Within PBE, GdRh3B2 (space group P6/mmm) is found to have a formation energy per atom of -0.70 eV atom⁻¹.

rhombohedral potassium platinum sulfide K4PtS2 (space group R-3m) was studied in HSE06, where its formation energy per atom equals -0.98 eV atom⁻¹.